DFT results

Within DD-PBE0 on HSE06 geometries, Mo incorporated on the Ge sublattice (Mo_Ge) in rutile germanium dioxide (charge 0, spin 1, about D2h symmetry, nucleus: Ge with 6 O at 1.88 to 1.90 Å, 3.45 Å from the atom with the most spin, mean of 4 alike) is found to have a C_Q(⁷³Ge) of 14.0 MHz and a Voronoi spin population of the atom of 0.004 electrons.